The reaction Si-H + HBr → Si-Br + H2 of one molecule with one Si-H bond in amorphous Si46N32C26H28 (SiCN:H, [H] = 21 at.%) (at one 1.5 Å bond picked as typical, with the attacked Si bonded to H at 1.50, C at 1.78, C at 1.82 and C at 1.97 Å, and the leaving H to 1 Si, with the molecule beside it, before it reacts) was studied in r2SCAN+rVV10 (remark: the glass is a bond-switching model), where its Si(attacked)–H(leaving) distance equals 1.49 Å, its Si(attacked)–Br(molecule) distance equals 4.07 Å, its Br–H distance (Br from the molecule, H the transferred atom) equals 1.48 Å and its distance between the leaving H and the transferred H equals 2.66 Å.